formula  symmetry  theory  shift of the gap at 300 K at a fixed lattice, with r2SCAN's phonons [meV]  zero-point shift of the gap at a fixed lattice, with r2SCAN's phonons [meV]
SrAuO2  C2/m  r2SCAN's harmonic phonons  -391  -275